Simulation summary

| crystal | space group | system | theory | result |
|---|---|---|---|---|
| YF3 | Fm-3m | - | mBJ | hole eff. mass (directional harmonic avg.) 3.323 m_e |
| HfZrTi2O8 | Cmm2 | uniaxial [100] strain of +0.5% | GGA-PBEsol | hole eff. mass (directional harmonic avg.) 2.560 m_e; energy relative to the unstrained structure 0.352 meV per atom; uniaxial stress (tension positive) 1.906 GPa |